Simulation summary

Task: estimate the DFT (r2SCAN) result for MoIr5Ga4 (P4/mmm).
Answer: states at the Fermi level 0.33 per eV per atom

Q: What does DFT (r2SCAN) give for Ca$_3$Mg$_4$Sn$_4$ (Immm, orthorhombic)?
A: The states at the Fermi level is 0.13 per eV per atom.

Task: estimate the DFT (r2SCAN) result for FeRhIrZn (F-43m, cubic).
Answer: states at the Fermi level 0.32 per eV per atom

Task: estimate the DFT (r2SCAN) result for Ca2NiSn6 (Amm2).
Answer: states at the Fermi level 0.41 per eV per atom

Task: estimate the DFT (r2SCAN) result for NbPt$_8$ (I4/mmm, tetragonal).
Answer: states at the Fermi level 0.87 per eV per atom

Task: estimate the DFT (r2SCAN) result for WPd$_8$ (I4/mmm, tetragonal).
Answer: states at the Fermi level 0.65 per eV per atom

Q: What does DFT (r2SCAN) give for V$_{12}$Zn$_3$Al (Pmmm, orthorhombic)?
A: The states at the Fermi level is 0.95 per eV per atom.

Q: What does DFT (r2SCAN) give for Ni9IrZn2 (P4/mmm)?
A: The states at the Fermi level is 0.78 per eV per atom.

Q: What does r2SCAN+rVV10 give for YAgBi$_2$ (P4/nmm, tetragonal)?
A: The states at the Fermi level is 0.36 per eV per atom.

Task: estimate the DFT (r2SCAN) result for Hf$_4$Fe$_3$Ru (P4/mmm, tetragonal).
Answer: states at the Fermi level 0.23 per eV per atom

Q: What does DFT (r2SCAN) give for La$_2$Ni$_5$Ga$_4$ (Fmmm, orthorhombic)?
A: The states at the Fermi level is 0.64 per eV per atom.

Task: estimate the DFT (r2SCAN) result for Y$_2$Au$_3$Ga$_5$ (Cmc2$_1$, orthorhombic).
Answer: states at the Fermi level 0.29 per eV per atom

Task: estimate the DFT (r2SCAN) result for MgPt$_2$B (P6$_2$22, hexagonal).
Answer: states at the Fermi level 0.38 per eV per atom

Q: What does DFT (r2SCAN) give for Y$_2$Ru$_2$Sn (Immm, orthorhombic)?
A: The states at the Fermi level is 0.67 per eV per atom.

Task: estimate the DFT (r2SCAN) result for Cu$_2$Au$_3$Zn$_4$ (C2/m, monoclinic).
Answer: states at the Fermi level 0.28 per eV per atom

Q: What does DFT (r2SCAN) give for MoRh$_5$Pt$_2$ (Pbam, orthorhombic)?
A: The states at the Fermi level is 1.03 per eV per atom.

Task: estimate the DFT (r2SCAN) result for Y3Zr2NbN6 (C2/m).
Answer: states at the Fermi level 0.32 per eV per atom

Task: estimate the DFT (r2SCAN) result for Ca$_3$LaIr$_8$ (P3m1, trigonal).
Answer: states at the Fermi level 0.60 per eV per atom

Q: What does DFT (r2SCAN) give for MoPd$_9$Zn$_2$ (P4/mmm, tetragonal)?
A: The states at the Fermi level is 0.67 per eV per atom.

Q: What does DFT (r2SCAN) give for Ni$_6$Ge$_2$P (P-62m, hexagonal)?
A: The states at the Fermi level is 0.21 per eV per atom.

Task: estimate the DFT (r2SCAN) result for NbPtGa$_2$ (P4/mmm, tetragonal).
Answer: states at the Fermi level 0.47 per eV per atom

Q: What does DFT (r2SCAN) give for Hf$_2$MnAg (P4/mmm, tetragonal)?
A: The states at the Fermi level is 0.61 per eV per atom.

Q: What does DFT (r2SCAN) give for ZrTi$_2$Ta (P4/mmm, tetragonal)?
A: The states at the Fermi level is 0.90 per eV per atom.

Q: What does DFT (r2SCAN) give for YMg$_2$Ir (Cmcm, orthorhombic)?
A: The states at the Fermi level is 0.56 per eV per atom.

Q: What does DFT (r2SCAN) give for L21 Pd$_2$HfIn?
A: The states at the Fermi level is 0.55 per eV per atom.

Task: estimate the DFT (r2SCAN) result for Y$_3$MgAgAu$_2$Al$_2$ (Amm2, orthorhombic).
Answer: states at the Fermi level 0.55 per eV per atom

Q: What does DFT (r2SCAN) give for ZrRh$_4$Sn$_6$ (I-42m, tetragonal)?
A: The states at the Fermi level is 0.40 per eV per atom.

Task: estimate the DFT (r2SCAN) result for Ti3Te2Se2 (C2/m).
Answer: states at the Fermi level 0.45 per eV per atom

Task: estimate the DFT (r2SCAN) result for Ce5SmN6 (C2/m).
Answer: states at the Fermi level 0.87 per eV per atom

Task: estimate the DFT (r2SCAN) result for Ca$_3$Mg$_2$Rh (C2/c, monoclinic).
Answer: states at the Fermi level 0.62 per eV per atom

Task: estimate the DFT (r2SCAN) result for V$_6$MnNi (Pm-3, cubic).
Answer: states at the Fermi level 0.88 per eV per atom

Q: What does DFT (r2SCAN) give for SrGa2Al3 (C2/m)?
A: The states at the Fermi level is 0.36 per eV per atom.